First-principles data

orthorhombic titanium palladium silicide Ti3Pd4Si4 in Immm; r2SCAN+rVV10; density of electronic states g(E) within roughly 0.4 eV on either side of the Fermi level: 0.515 states/eV per atom